| crystal | case | theory | silicon-fluorine distance in the transition-state geometry, for the bond that forms [Å] | germanium-hydrogen distance in the transition-state geometry, for the bond that forms [Å] | r(F-H) at the TS, bond broken [Å] | r(Si-Ge) at the TS, bond broken [Å] | lower limit of the imaginary vibrational frequency at the transition state [1/cm] |
|---|---|---|---|---|---|---|---|
| Si(100)-(2×1) surface with every surface dimer terminated by one F per atom | etch step (*Ge)(*Si)SiF2 + HF(g) → (*Si)SiF3 + *GeH (HF breaking the Si-Ge back bond; once the site has reacted with 1 F2; Ge in place of one of the site's Si neighbours), 1.18 nm² cell | r2SCAN+rVV10 | 1.81 | 1.89 | 1.09 | 2.87 | 563 |